Calculated properties

Task: estimate the r2SCAN+U+rVV10 result for triclinic RbFe₂AuBr₈ (P1̄).
Answer: distance to the next valence band of its spin 0.08 eV

Q: What does r2SCAN+U give for triclinic Ca₂CoRuO₆ (P1̄)?
A: The distance to the next valence band of its spin is 0.00 eV.

Task: estimate the r²SCAN result for Sc2RhPuO8 (Cmmm).
Answer: distance to the next valence band of its spin 0.17 eV